Computed values

- Ba2SrZr3O9 (space group No. 194): DFT-r2SCAN hole effective mass mh* harmonically averaged over directions 1.700 mₑ, highest Gamma-point phonon wavenumber of the calculated cell 841.1 1/cm
- MgGeAs2O8 (space group No. 12): DFT-PBEsol (remark: doubtful) hole effective mass mh* harmonically averaged over directions 1.963 mₑ
- Na3YP2O8 (space group No. 12): DFT-PBEsol (remark: doubtful) hole effective mass mh* harmonically averaged over directions 3.659 mₑ
- RbCs2TeF (space group No. 123): DFT-r2SCAN hole effective mass mh* harmonically averaged over directions 0.649 mₑ
- hafnium germanate (space group No. 31): AM05 hole effective mass mh* harmonically averaged over directions 1.837 mₑ
- ZnGa2Te2Se2 (space group No. 5): DFT-PBEsol hole effective mass mh* harmonically averaged over directions 0.193 mₑ, highest Gamma-point phonon wavenumber of the calculated cell 233.1 1/cm, modulus of rigidity (Hill average) 22.87 GPa, VRH Young's modulus 57.28 GPa, Poisson's ratio (Voigt–Reuss–Hill average) 0.252, polycrystalline longitudinal sound velocity 3.544 km/s
- MgSc2SeSTe2 (space group P1): HLE17 (remark: doubtful) hole effective mass mh* harmonically averaged over directions 2.585 mₑ
- Al2PAs (space group No. 31): r2SCAN+D4+SOC (remark: doubtful) hole effective mass mh* harmonically averaged over directions 0.328 mₑ